DFT results

Within HSE06, Hf3B2N in P-3m1 (+1.2% uniaxial strain along [0001]) is found to have a calculated band gap of 0.00 eV. CuZn5O6 in P3m1 was studied in BLYP (remark: doubtful: the smearing may have much effect on the result), where its magnetic moment equals 0.00 μB/atom. YMg2La in Fm-3m was studied in r2SCAN, where its density of states within about 0.2 eV of the Fermi level equals 1.098 states/eV per atom and its mean Fermi velocity equals 3.048 10⁵ m/s. Mn5Ir in P4/mmm was studied in PBEsol (remark: doubtful), where its calculated band gap equals 0.00 eV. Ca3PdGa3Sn2 in P-62m was studied in r2SCAN (remark: doubtful), where its density of states within about 0.2 eV of the Fermi level equals 0.334 states/eV per atom. Within M06-SX, C6H12S2 in P-1 (at 1.5 GPa) is found to have a calculated smallest direct gap of 3.685 eV. CaGaAsO in P63mc (+2.25% shear strain between [0001] and [1-100]) was studied in r2SCAN+D4 (remark: doubtful), where its electron effective mass equals 0.29 m_e. trinickel tetraselenide in R-3m was studied in TM (remark: doubtful: it includes the strain energy of another functional's geometry), where its formation energy equals -0.24 eV/atom. Pd4Pt3 in Imm2 was studied in PBEsol, where its volume equals 14.7 Å³/atom. Within PBEsol+DMFT, D022 NbPd3 (-1.2% biaxial strain in the (001) plane) is found to have a largest lasting moment of a d shell in the paramagnet of 0.176 μB, a largest instantaneous moment of a d shell of 1.768 μB and a mass enhancement of the quasiparticles of 1.147. Within PBEsol, BiGa2AlN4 in Ama2 (remark: doubtful: it relaxed to a cell whose proportions differ from the given one's by over 8%) is found to have a volume of 13.0 Å³/atom. RuBi2 in Pnnm was studied in LDA (VWN) (remark: doubtful: it includes the strain energy of another functional's geometry), where its energy relative to the C2/m structure equals -33.99 meV/atom. SbNiF6 in R-3 (at 6 GPa) was studied in BLYP+SOC, where its magnetic moment equals 0.15 μB/atom. Within r2SCAN, Ti3TaAl2C2 in P3m1 (+1.5% biaxial strain in the (10-10) plane) is found to have a volume of 14.3 Å³/atom. Rb3MnO4 in I-42m (at 0.5 GPa) was studied in r2SCAN, where its magnetic moment equals 0.25 μB/atom. C20H17ClN2O4 in P1 (at 8 GPa) was studied in rVV10 (remark: doubtful), where its hole mass (harmonic mean over directions) equals 2.109 m_e. NiCo3 in P4/nmm was studied in PBEsol, where its density of states within about 0.2 eV of the Fermi level equals 1.106 states/eV per atom, its spin polarisation near the Fermi level equals -72.37 %, its largest spin moment on one atom equals 1.642 μB and its orbital moment of the most magnetic element equals 0.068 μB. La6As2SbBi3 in C2/m (+2% biaxial strain in the (010) plane, other dimensions held) was studied in PBEsol, where its calculated band gap equals 0.00 eV. Within r2SCAN, UNiCu4 in F-43m (remark: doubtful: the gap is so narrow that the bands may be inverted) is found to have a hole mass (harmonic mean over directions) of 0.665 m_e. Nb2Ag in P4/nmm was studied in SevenNet-l3i5 (machine-learned potential), where its lowest optical phonon at the zone centre (negative if imaginary) equals 80.77 cm⁻¹. Nb3TaVN5 in Cm (-1% biaxial strain in the (001) plane) was studied in r2SCAN, where its lattice constant a equals 7.517 Å, its lattice constant b equals 2.891 Å, its lattice constant c equals 9.925 Å, its density equals 9.370 g/cm³, its mean distance to the nearest neighbour equals 2.158 Å and its shortest distance from Nb to its first shell of neighbours equals 2.126 Å. MnPd2Ga in I4/mmm was studied in PBEsol (remark: without LO-TO splitting), where its highest zone-center phonon equals 229 cm-1. Co4PtNi4 in I4/mmm (+1.2% uniaxial strain along [100]) was studied in SevenNet-l3i5 (machine-learned potential), where its volume equals 11.5 Å³/atom. Within vdW-DF-C09, chalcopyrite cadmium tin arsenide in I-42d (+1% uniaxial strain along [100]) is found to have a calculated band gap of 0.00 eV. Experimentally, unstrained CdSnAs2 (chalcopyrite, I-42d) has a band gap of 0.26 eV (0 K). Hg3SnSe2Br6 in C2/m was studied in r2SCAN, where its hole mass (harmonic mean over directions) equals 0.892 m_e. Within r2SCAN+rVV10, Ti6CoCu in I4/mmm is found to have a volume of 15.1 Å³/atom. C10H4Cl5NO2S in P-1 (-3% uniaxial strain along [001], other dimensions held) was studied in r2SCAN+D3(BJ) (remark: without LO-TO splitting), where its highest zone-center phonon equals 3208 cm-1. Na9AsTe3 in Pm-3m was studied in PET-OMat-S (machine-learned potential), where its formation energy equals -0.76 eV/atom. Within r2SCAN, Sc5In3 in P4/mmm is found to have a density of states within about 0.2 eV of the Fermi level of 1.004 states/eV per atom. Within r2SCAN, rock-salt YSe in Fm-3m (+0.8% uniaxial strain along [001]) is found to have a density of 5.798 g/cm³, a mean distance to the nearest neighbour of 2.878 Å, a shortest distance from Y to its first shell of neighbours of 2.878 Å, a longest distance from Y to its first shell of neighbours of 2.903 Å and a mean transverse strain of -0.089 %. B3N2P in Fmm2 (at 1 GPa) was studied in r2SCAN+D3(BJ), where its lattice constant a equals 2.700 Å, its lattice constant b equals 6.892 Å, its lattice constant c equals 14.38 Å, its density equals 2.269 g/cm³, its mean distance to the nearest neighbour equals 1.507 Å and its shortest distance from P to its first shell of neighbours equals 1.745 Å. Within PET-OMat-S (machine-learned potential), Ti4O5 in I4/m (+2% biaxial strain in the (100) plane) is found to have a volume of 10.5 Å³/atom.